Cd2HgZnSe4 in Pm by Stillinger-Weber (force field) -> energy relative to the Amm2 order -0.919 meV/atom
AlGaSSe2 in P4_3, No. 78 by r²SCAN -> formation energy -0.9 eV per atom
La2NiCu in Amm2 by r²SCAN -> density 6.900 g/cm³, mean distance to the nearest neighbour 2.793 Å, lattice constant a 4.492 Å, lattice constant b 3.867 Å, lattice constant c 11.08 Å, shortest distance from Ni to another atom 2.660 Å
HfO2 in Pa-3, No. 205 by WC -> mean electron effective mass 0.65 electron masses